DFT results

Crystal	System	Functional	Remark	Result
one N atom replacing one O atom in amorphous In-Zn oxide (In:Zn atomic ratio 5:1)	at an O site originally bonded to In at 2.09 Å, In at 2.10 Å, In at 2.16 Å	HSE06 (relaxed in HSE06)	a learned potential made the glass; not checked against measurements, and a related check on crystals missed; one site in one model; may include the glass's own relaxation	effective two-electron correlation energy (U_eff) -1.09 eV
N on O's site in amorphous In-Zn oxide (In:Zn = 1:3)	at an O site originally bonded to Zn at 1.96 Å, Zn at 1.96 Å, Zn at 1.99 Å, In at 2.18 Å	HSE06 (relaxed in HSE06)	a learned potential made the glass; not checked against measurements, and a related check on crystals missed; one site in one model; may include the glass's own relaxation	effective two-electron correlation energy (U_eff) 0.26 eV
O-vacancy defect near the interface between SiO2 and Si(110)	3.5 Å into the amorphous SiO2 from interface 1, at a site bonded to 2 Si	DFT (r2SCAN)	one site in one model; not converged with the cell's size; the same calculation in HSE06 missed its lab check	effective Hubbard correlation energy U of the defect at charge +1 -0.95 eV
interstitial C near the interface of SiO2 on the polar faces of 4H-SiC	0.7 Å into the 4H-SiC from interface 2, the C face, (000-1), of 4H-SiC against SiO2, bonded to 1 C + 3 Si at charge +2, bonded to 1 C + 1 H + 2 Si at charge -2	DFT (r2SCAN)	one site in one model; the same calculation in HSE06 missed its lab check	effective Hubbard correlation energy U of the defect at charge +1 0.69 eV
N_O defect in amorphous InGaZnO4 with a low mass density of 5.24 g cm⁻³	mean over sites	DFT (r2SCAN)	a learned potential made the glass; not checked against measurements, and a related check on crystals missed; a single hole may be bound too weakly	effective two-electron correlation energy (U_eff) 0.72 eV
molecular O2 interstitial defect in amorphous InGaO (In/Ga = 3/1)	at a site beside a void where it rests at charge 0 as a triplet O2 molecule, with O bonded to In at 2.64 Å, and O bonded to no metal	DD-PBE0	a learned potential made the glass; not checked against measurements, and a related check on crystals missed; one site in one model	effective two-electron correlation energy (U_eff) 0.33 eV
an N vacancy near the interface of pseudomorphic Al0.25Ga0.75N on GaN(0001)	1.6 Å into the GaN from interface 1, the Ga face, (0001), of GaN against Al0.25Ga0.75N, at a site bonded to 4 Ga	HISS	one site in one model; the same calculation in HSE06 missed its lab check	effective Hubbard correlation energy U of the defect at charge +2 -0.06 eV; effective Hubbard correlation energy U of the defect at charge +1 2.74 eV; effective Hubbard correlation energy U of the defect at charge 0 0.06 eV
an O vacancy near the interface of amorphous SiO2 on amorphous InGaZnO4	4.3 Å into the amorphous InGaZnO4 from interface 2, at a site bonded to 4 Zn	TASK	one site in one model; a nearby site is lower; a lower state of another sort isn't counted; includes a wider rearrangement of the stack; not converged with the cell's size; a lower structure may be missing; the same calculation in HSE06 missed its lab check	effective Hubbard correlation energy U of the defect at charge +1 -0.75 eV